First-principles data

r2SCAN+rVV10 predicts that a monolayer of PtSe$_{2}$ atop a polar Ga$_{2}$S$_{3}$ monolayer isostructural with α-In$_{2}$Se$_{3}$ (1×1 on 1×1 cells, the polar layer strained to fit) (remark: not checked against measurements) has a biaxial strain of the α-In2Se3-type Ga2S3 layer of 2.63 %, a magnitude of the electrostatic potential step across a lone α-In2Se3-type Ga2S3 layer on this lattice of 1.513 V and a biaxial strain of the PtSe2 layer of 0.00 %.